DFT results

| Compound | System | Method | Remark | Result |
|---|---|---|---|---|
| Si–Ge bond cleavage in SiH2(OH)-Ge(GeH3)3 (a cluster model of SiGe) by OH⁻ in aqueous solution | 3 extra explicit H2O, [etchant] = 1 M, direct, adduct-free alternative to the lowest pathway found | ωB97M-V/SMD//B3LYP-D4 | this method missed its lab check; ωB97M-V's barriers for Ge and SiGe are far above those from measured etch rates | ΔG‡ at 25 °C (maximum rise in G from the reactants or any prior minimum) 62.4 kJ/mol |
| the aqueous cleavage of the Si-Si bond of SiH(SiH3)(OH)-SiH3 (a cluster model of silicon) by acid hydrolysis with H3O⁺ | 3 further explicit waters, etchant at 1 mol/L, an alternative to the lowest path found, direct path with no adduct | ωB97M-V/C-PCM//B3LYP-D4 | this method missed its lab check; probably too high, as the hydronium must stay beside the bond | ΔG‡ at 25 °C (maximum rise in G from the reactants or any prior minimum) 178.0 kJ/mol |
| Si–O cleavage by HF at Si(OH)2-O in the Si(OH)2O(SiH2O) ring (strained-SiO2 cluster model, aqueous) | 3 extra explicit H2O, [etchant] = 1 M, associative pathway | ωB97M-V/SMD//B3LYP-D4 | this method missed its lab check | ΔG‡ at 25 °C (maximum rise in G from the reactants or any prior minimum) 29.8 kJ/mol; base-10 logarithm of the per-bond Eyring rate in s⁻¹ at 25 °C and an etchant concentration of 1 mol L⁻¹ 7.6; log10 k_Eyring (second order, per bond, k in L mol⁻¹ s⁻¹, dilute limit, 25 °C) 7.6 |
| hydrolytic Si–N scission by the acid H3O⁺(aq) in a Si(NH2)3-NHSi(NH2)3 cluster representing silicon nitride | 3 extra explicit H2O, [etchant] = 1 M, associative pathway | ωB97M-V/SMD//B3LYP-D4 | this method missed its lab check; probably overstates the barrier, as another protonated group would leave first; another path, with a much lower barrier, may be taken instead; ωB97M-V's Si-N barriers are far below those from measured etch rates | ΔG‡ at 25 °C (maximum rise in G from the reactants or any prior minimum) 59.9 kJ/mol; base-10 logarithm of the per-bond Eyring rate in s⁻¹ at 25 °C and an etchant concentration of 1 mol L⁻¹ 2.3 |
| aqueous cleavage of the In-O bond of In(OH)2(H2O)-OSn(OH)3 (a cluster model of an oxide of In, Ga, Zn or Sn, such as IGZO or ITO) by H2O2 (keeping its O-O bond) | explicit solvation by 3 further H2O, 1 mol dm⁻³ etchant, mechanism in which the metal first coordinates the new ligand | ωB97M-V/SMD//B3LYP-D4 | this method missed its lab check; the metal has fewer neighbors than in many solids, so may react far more easily than its film; the metal may hold too few waters; ωB97M-V's barriers on metals are below measured ones; forms with a further bridge, which can be much lower, were left out | ΔG‡ at 25 °C (maximum rise in G from the reactants or any prior minimum) 41.6 kJ/mol; base-10 logarithm of the per-bond Eyring rate in s⁻¹ at 25 °C and an etchant concentration of 1 mol L⁻¹ 5.5 |
| aqueous scission of the silicon–oxygen bond in Si(OH)2F-OSiH3 (a molecular model for SiO2) by H3PO4 in the presence of H3O⁺ | associative reaction path, 1 M etchant as a preformed complex, 3 added explicit waters | ωB97M-V/C-PCM//B3LYP-D4 | this method missed its lab check | ΔG‡ at 25 °C (maximum rise in G from the reactants or any prior minimum) 67.1 kJ/mol; lg(k/s⁻¹) per bond from Eyring theory at 25 °C and c(preassociated etchant) = 1 mol/L 1.0 |
| aqueous cleavage of the B-O bond of B(OH)2-OSi(OH)3 (a cluster model of borosilicate glass) by water (helped by F⁻) | 3 extra explicit H2O, [etchant] = 1 M, associative pathway | r²SCAN-D4/SMD//B3LYP-D4 | this method missed its lab check | ΔG‡ at 25 °C (maximum rise in G from the reactants or any prior minimum) 35.9 kJ/mol; base-10 logarithm of the per-bond Eyring rate in s⁻¹ at 25 °C and an etchant concentration of 1 mol L⁻¹ 6.5 |
| Si–H bond cleavage in Si(OH)F2-H by F⁻ in aqueous solution | 3 additional explicit H₂O, etchant at 1 mol L⁻¹, alternative pathway (associative) rather than the lowest found | ωB97M-V/SMD//B3LYP-D4 | this method missed its lab check | ΔG‡ at 25 °C (maximum rise in G from the reactants or any prior minimum) 99.4 kJ/mol |
| Si-H cleavage by HF(aq) in Si(OH)3-H | 3 extra explicit H2O, [etchant] = 1 M, associative pathway | LC-ωPBE-D3(BJ)/SMD//B3LYP-D4 | this method missed its lab check | ΔG‡ at 25 °C (maximum rise in G from the reactants or any prior minimum) 75.8 kJ/mol; base-10 logarithm of the per-bond Eyring rate in s⁻¹ at 25 °C and an etchant concentration of 1 mol L⁻¹ -0.5 |
| hydrolysis of the Si–N bond in the silicon nitride cluster model Si(NHSiH3)2(NH2)-NHSiH3 by water in aqueous solution | in neat water with 3 additional explicit waters, associative route | PBE0-D3(BJ)/SMD//B3LYP-D4 | this method missed its lab check; ωB97M-V's Si-N barriers are far below those from measured etch rates | ΔG‡ at 25 °C (maximum rise in G from the reactants or any prior minimum) 80.5 kJ/mol; log₁₀(k_TST/s⁻¹) per bond (pure H₂O, 25 °C) -1.3 |
| aqueous cleavage of the Si-O bond of SiF-O at a corner of the cage Si4O6, whose other corners bear H (a cluster model of SiO2) by H3PO4 | 3 additional explicit H₂O, etchant at 1 mol L⁻¹, alternative pathway (associative) rather than the lowest found | ωB97M-V/SMD//B3LYP-D4 | this method missed its lab check | ΔG‡ at 25 °C (maximum rise in G from the reactants or any prior minimum) 38.8 kJ/mol |
| the aqueous cleavage of the Si-N bond of Si(NH2)2F-NHSiH3 (a cluster model of silicon nitride) by water (helped by acetic acid) | 3 further explicit waters, etchant at 1 mol/L, an alternative to the lowest path found, associative path | ωB97M-V/C-PCM//B3LYP-D4 | this method missed its lab check; ωB97M-V's Si-N barriers are far below those from measured etch rates | ΔG‡ at 25 °C (maximum rise in G from the reactants or any prior minimum) 42.3 kJ/mol |
| hydrolysis of the Ga–Sb bond in the GaSb cluster model Ga(OH)2(H2O)-SbH2 by H2O in aqueous solution | model with 3 extra explicit waters, bond hydrolysis in pure water | LC-ωPBE-D3(BJ)/SMD//B3LYP-D4 | this method missed its lab check; the metal has fewer neighbors than in many solids, so may react far more easily than its film; the metal may hold too few waters; ωB97M-V's barriers on metals are below measured ones | ΔG‡ at 25 °C (maximum rise in G from the reactants or any prior minimum) 87.5 kJ/mol; log₁₀(k_TST/s⁻¹) per bond (pure H₂O, 25 °C) -2.5 |
| Sn–O bond-breaking reaction with two HF in aqueous etching of SnO2, modeled by the Sn(OH)3-OSn(OH)3 cluster | microsolvated by 3 additional waters, etchant at 1 mol L⁻¹ with its components already associated, alternative to the lowest-energy path found, new group first adds to the metal | ωB97M-V/C-PCM//B3LYP-D4 | this method missed its lab check; the metal has fewer neighbors than in many solids, so may react far more easily than its film; the metal may hold too few waters; ωB97M-V's barriers on metals are below measured ones; forms with a further bridge, which can be much lower, were left out | ΔG‡ at 25 °C (maximum rise in G from the reactants or any prior minimum) 76.6 kJ/mol |
| the aqueous cleavage of the Si-O bond of SiF3-OSiH3 (a cluster model of SiO2) by HF2⁻ with NH4⁺ | 3 further explicit waters, etchant at 1 mol/L, its parts already together, an alternative to the lowest path found, associative path | r²SCAN-D4/SMD//B3LYP-D4 | this method missed its lab check | ΔG‡ at 25 °C (maximum rise in G from the reactants or any prior minimum) 21.9 kJ/mol |
| the aqueous cleavage of the Ge-Si bond of Ge(GeH3)(SiH3)(OH)-SiH3 (a cluster model of SiGe) by F⁻ | 3 further explicit waters, etchant at 1 mol/L, direct path with no adduct | r²SCAN-D4/SMD//B3LYP-D4 | this method missed its lab check; rough, as its top isn't a saddle; ωB97M-V's barriers for Ge and SiGe are far above those from measured etch rates | ΔG‡ at 25 °C (maximum rise in G from the reactants or any prior minimum) 140.9 kJ/mol; base-10 logarithm of the per-bond Eyring rate in s⁻¹ at 25 °C and an etchant concentration of 1 mol L⁻¹ -11.9 |
| the aqueous cleavage of the Si-O bond of SiF3-OPO(OH)2 (a cluster model of phosphosilicate glass) by OH⁻ | 3 further explicit waters, etchant at 1 mol/L, an alternative to the lowest path found, associative path | LC-ωPBE-D3(BJ)/SMD//B3LYP-D4 | this method missed its lab check | ΔG‡ at 25 °C (maximum rise in G from the reactants or any prior minimum) 32.7 kJ/mol |
| the aqueous cleavage of the Ge-O bond of Ge(OH)3-OH by HF with H3O⁺ | 3 further explicit waters, etchant at 1 mol/L, its parts already together, associative path | PBE0-D3(BJ)/SMD//B3LYP-D4 | this method missed its lab check | ΔG‡ at 25 °C (maximum rise in G from the reactants or any prior minimum) 38.1 kJ/mol; lg(k/s⁻¹) per bond from Eyring theory at 25 °C and c(preassociated etchant) = 1 mol/L 6.1 |
| aqueous oxidation of the Si-H bond of Si(SiH3)3-H (a cluster model of silicon) by H2O2 with H3O⁺ | concerted oxidation pathway, 3 extra explicit waters, 1 mol L⁻¹ pre-associated etchant | ωB97M-V/C-PCM//B3LYP-D4 | this method missed its lab check; probably too high, as this functional overestimates saddles with a long O-O bond | ΔG‡ at 25 °C (maximum rise in G from the reactants or any prior minimum) 137.3 kJ/mol; lg(k/s⁻¹) per bond from Eyring theory at 25 °C and c(preassociated etchant) = 1 mol/L -11.3 |
| aqueous Si–O bond cleavage by H2O, assisted by H3PO4, in the low-k organosilicate model cluster Si(OSiH3)2(CH3)-OSiH3 | 3 extra explicit H2O, [etchant] = 1 M, associative pathway | r²SCAN-D4/SMD//B3LYP-D4 | this method missed its lab check | ΔG‡ at 25 °C (maximum rise in G from the reactants or any prior minimum) 104.0 kJ/mol; base-10 logarithm of the per-bond Eyring rate in s⁻¹ at 25 °C and an etchant concentration of 1 mol L⁻¹ -5.4 |
| oxidation of the Si–H bond in Si(OH)3-H by H2O2 in aqueous solution | stepwise oxidation mechanism, 3 additional explicit waters, etchant concentration 1 mol/L | ωB97M-V/SMD//B3LYP-D4 | this method missed its lab check | ΔG‡ at 25 °C (maximum rise in G from the reactants or any prior minimum) 128.3 kJ/mol; base-10 logarithm of the per-bond Eyring rate in s⁻¹ at 25 °C and an etchant concentration of 1 mol L⁻¹ -9.7; log10 k_Eyring (second order, per bond, k in L mol⁻¹ s⁻¹, dilute limit, 25 °C) -9.7 |
| aqueous cleavage of the Si-N bond of Si(NHSiH3)3-NH2 (a cluster model of silicon nitride) by HO2⁻ (keeping its O-O bond) | 3 extra explicit H2O, [etchant] = 1 M, associative pathway | ωB97M-V/SMD//B3LYP-D4 | this method missed its lab check; ωB97M-V's Si-N barriers are far below those from measured etch rates | ΔG‡ at 25 °C (maximum rise in G from the reactants or any prior minimum) 51.0 kJ/mol; base-10 logarithm of the per-bond Eyring rate in s⁻¹ at 25 °C and an etchant concentration of 1 mol L⁻¹ 3.9; log10 k_Eyring (second order, per bond, k in L mol⁻¹ s⁻¹, dilute limit, 25 °C) 3.9 |
| Ge–O bond cleavage in Ge(OH)3-OGe(OH)3 (a cluster model of GeO2) by OH⁻ in aqueous solution | 3 extra explicit H2O, [etchant] = 1 M, associative pathway | r²SCAN-D4/SMD//B3LYP-D4 | this method missed its lab check | ΔG‡ at 25 °C (maximum rise in G from the reactants or any prior minimum) 35.5 kJ/mol; base-10 logarithm of the per-bond Eyring rate in s⁻¹ at 25 °C and an etchant concentration of 1 mol L⁻¹ 6.6 |
| the aqueous cleavage of the Ge-O bond of Ge(OGeH3)(OH)2-OGeH3 (a cluster model of GeO2) by H2O2 (keeping its O-O bond) | 3 further explicit waters, etchant at 1 mol/L, associative path | PBE0-D3(BJ)/SMD//B3LYP-D4 | this method missed its lab check; a lower path may exist | ΔG‡ at 25 °C (maximum rise in G from the reactants or any prior minimum) 73.2 kJ/mol; base-10 logarithm of the per-bond Eyring rate in s⁻¹ at 25 °C and an etchant concentration of 1 mol L⁻¹ 0.0 |